First-principles data

Crystal; Symmetry; Case; Functional; Remark; Result
niobium carbide; Fm-3m, no. 225; Si_i; optB86b-vdW on r2SCAN geometries; not checked against measurements; Si defect formation energy (reference: elemental bulk Si) 6.14 eV
diamond cubic silicon; -; complex of substitutional gold and an interstitial vanadium atom, total magnetic moment 2 μB for q = +2 and 1 μB for q = +1; HISS + one-dimensional multiphonon theory with HSE06 coupling; "may be a broken-symmetry spin state; such values missed their lab check badly, and real capture can be far faster"; direct non-radiative multiphonon capture cross-section for holes at 300 K, defect initially in charge state +1 5.6e-16 cm²
SiH2I2* → SiHI2* + H* on Ni/Si-terminated NiSi(111) with 2.6 preadsorbed PF3 per nm²; -; slab area 1.16 × 10⁻¹⁴ cm² per cell; r2SCAN+rVV10//rev-vdW-DF2; "the same calculation in rev-vdW-DF2 missed its lab check on clean surfaces' barriers; it may split as it lands; the barrier may be too high, as the path starts above the reactants' lowest state; the layer rearranges into a higher form than its reference, and a lower one may exist"; E_TS − E_IS, with the adsorbed reactant as initial state 0.57 eV
Hf0.5Zr0.5O2 in the polar orthorhombic Pca2_1 structure with Al replacing 6.25% and Ti replacing 3.12% of the cations, charge-balanced by vacancies on 1.56% of the O sites; -; zero external stress, random alloy modelled by one Zr15Hf14Al2TiO63 SQS; r2SCAN+rVV10; -; "mean atomic charge of Al from Bader analysis 2.59 e; mean atomic charge of Hf from Bader analysis 2.73 e; mean atomic charge of Zr from Bader analysis 2.69 e; mean atomic charge of Ti from Bader analysis 2.35 e; mean atomic charge of O from Bader analysis -1.36 e"